According to r2SCAN+rVV10, perovskite GdScO3 ((001) film at 0% biaxial strain, space group Pnma) (remark: not checked against measurements; functionals give different space groups) has an effective coordination number of Sc of 6, a largest displacement of Sc from its ideal site of 0.00 Å and a largest displacement of O from its ideal site of 0.73 Å.
According to r2SCAN+rVV10, t-phase HfO2 (P42/nmc) with 12.5% Sc (cation-site basis) and 3.12% compensating O vacancies (O-site basis) (ε_xx = ε_yy = +2% referred to the polar phase's (111) plane, this phase's own lowest-energy orientation, one SQS realization, Hf28Sc4O62) (remark: the tetragonal cell is distorted, and is tetragonal only on average) has an effective coordination number of Sc of 5.9, a mean bond length of Sc of 2.139 Å, an effective coordination number of Hf of 6.6, a mean bond length of Hf of 2.132 Å, an effective coordination number of O of 3.4 and a mean bond length of O of 2.136 Å.
According to r2SCAN+rVV10, t-phase Hf0.5Zr0.5O2 (P42/nmc) with 6.25% Sc (cation-site basis) and 1.56% compensating O vacancies (O-site basis) (ε_xx = ε_yy = -2% referred to the polar phase's (001) plane, this phase's own lowest-energy orientation, one SQS realization, Hf15Zr15Sc2O63) has an effective coordination number of Sc of 6.7, a mean bond length of Sc of 2.149 Å, an effective coordination number of Hf of 6.8, a mean bond length of Hf of 2.129 Å, an effective coordination number of Zr of 7.0 and a mean bond length of Zr of 2.154 Å.
At the r2SCAN+rVV10 level, Sc-doped polar orthorhombic ZrO2 (Pca2₁) with Sc on 6.25% of cation sites and charge-compensating vacancies on 1.56% of O sites ((001) film, -2% biaxial strain, one Zr30Sc2O63 SQS) shows an effective coordination number of Sc of 6.3, a mean bond length of Sc of 2.122 Å, an effective coordination number of Zr of 6.7, a mean bond length of Zr of 2.127 Å, an effective coordination number of O of 3.4 and a mean bond length of O of 2.125 Å.
At the r2SCAN+rVV10 level, monoclinic (P21/c) ZrO2 with Sc on 6.25% of the cation sites and Nb on 6.25% of the cation sites (stress-free, one quasi-random Zr28Sc2Nb2O64 cell) shows an effective coordination number of Sc of 6.5, a mean bond length of Sc of 2.150 Å, an effective coordination number of Zr of 6.7, a mean bond length of Zr of 2.140 Å, an effective coordination number of Nb of 6.5 and a mean bond length of Nb of 2.045 Å.
According to r2SCAN+rVV10, HfO2 in the orthorhombic Pbcn structure with 6.25% Sc and 6.25% Nb substitution on the cation sublattice (stress-free, Hf28Sc2Nb2O64 SQS supercell, one configuration) has an effective coordination number of Sc of 5.9, a mean bond length of Sc of 2.106 Å, an effective coordination number of Hf of 5.8, a mean bond length of Hf of 2.079 Å, an effective coordination number of Nb of 5.6 and a mean bond length of Nb of 1.983 Å.
At the r2SCAN+rVV10 level, polar orthorhombic (Pca21) Hf0.5Zr0.5O2 with Sc on 6.25% of the cation sites and Ta on 6.25% of the cation sites (stress-free, Hf14Zr14Sc2Ta2O64 SQS supercell, one configuration) shows an effective coordination number of Sc of 6.6, a mean bond length of Sc of 2.154 Å, an effective coordination number of Hf of 6.7, a mean bond length of Hf of 2.130 Å, an effective coordination number of Zr of 6.8 and a mean bond length of Zr of 2.143 Å.
At the r2SCAN+rVV10 level, ZrO2 in the orthorhombic Pbcn structure with 6.25% Sc and 6.25% Ta substitution on the cation sublattice (stress-free, Zr28Sc2Ta2O64 SQS supercell, one configuration) shows an effective coordination number of Sc of 5.9, a mean bond length of Sc of 2.107 Å, an effective coordination number of Zr of 5.7, a mean bond length of Zr of 2.094 Å, an effective coordination number of Ta of 5.7 and a mean bond length of Ta of 1.984 Å.
According to r2SCAN+rVV10, polar orthorhombic (Pca21) HfO2 with Sc on 6.25% of the cation sites and compensating vacancies on 1.56% of the O sites ((001) film at +2% biaxial strain, one quasi-random Hf30Sc2O63 cell) has an effective coordination number of Sc of 6.0, a mean bond length of Sc of 2.147 Å, an effective coordination number of Hf of 6.6, a mean bond length of Hf of 2.140 Å, an effective coordination number of O of 3.4 and a mean bond length of O of 2.141 Å.
According to r2SCAN+rVV10, HfO2 in the tetragonal P42/nmc phase with 3.12% scandium and 3.12% tantalum substitution on the cation sublattice (stress-free, Hf30ScTaO64 SQS supercell, one configuration) has an effective coordination number of Sc of 6.3, a mean bond length of Sc of 2.157 Å, an effective coordination number of Hf of 6.6, a mean bond length of Hf of 2.135 Å, an effective coordination number of Ta of 5.2 and a mean bond length of Ta of 1.978 Å.
According to r2SCAN+rVV10, tetragonal (P42/nmc) Hf0.5Zr0.5O2 doped with Sc on 6.25% of the cation sites, with compensating vacancies on 1.56% and uncompensated vacancies on 1.56% of the O sites (stress-free, Hf15Zr15Sc2O62 SQS supercell, one configuration) has an effective coordination number of Sc of 6.3, a mean bond length of Sc of 2.153 Å, an effective coordination number of Hf of 6.6, a mean bond length of Hf of 2.130 Å, an effective coordination number of Zr of 6.6 and a mean bond length of Zr of 2.157 Å.
According to r2SCAN+rVV10, polar orthorhombic (Pca21) HfO2 with Sc on 12.5% of the cation sites and F on 6.25% of the anion sites (stress-free, one quasi-random Hf28Sc4O60F4 cell) has an effective coordination number of Sc of 6.9, a mean bond length of Sc of 2.147 Å, an effective coordination number of Hf of 6.7, a mean bond length of Hf of 2.128 Å, an effective coordination number of O of 3.4 and a mean bond length of O of 2.125 Å.
At the r2SCAN+rVV10 level, rutile TiO2 with 2 Sc for Ti and 1 O vacancy in 8 formula units (lowest arrangement found, (110) film at +2% biaxial strain, space group Imm2) (remark: not checked against measurements; for one orientation of the dopants) shows an effective coordination number of Sc of 6, a largest displacement of Sc from its ideal site of 0.09 Å and a largest displacement of O from its ideal site of 0.18 Å.